HSE06 on r2SCAN geometries run on reduced-density amorphous InGaZnO₄ (ρ = 4.75 g cm⁻³), H atom (of a hydroxyl; nearest O at 0.972 and 2.34 Å; its O has In at 2.20 Å (which has 4 O), In at 2.25 Å (5 O), In at 2.34 Å (6 O)) at interstitial H (charge +1; as a hydroxyl; nearest metals In at 2.5 Å, In at 2.6 Å, In at 2.7 Å, Zn at 2.9 Å and Ga at 3.2 Å) (remark: such values missed their lab check, which had only other elements; a learned potential made the glass) finished: ²H quadrupole coupling constant C_Q = 0.285 MHz, EFG tensor asymmetry = 0.01